{"formula": "α-SnS", "sg": "Pnma", "case": "temperature: 600, bands: hse06, doping: 19", "xc": "Boltzmann transport with scattering in proportion to the density of states (r2SCAN's bands fitted to HSE06's, with spin-orbit coupling)", "n-type Seebeck coefficient S (10¹⁹ cm⁻³, 600 K, DOS-proportional scattering) [μV K⁻¹]": -222, "thermopower at 600 K for 10¹⁹ cm⁻³ hole doping with a scattering rate proportional to the density of states [μV K⁻¹]": 356}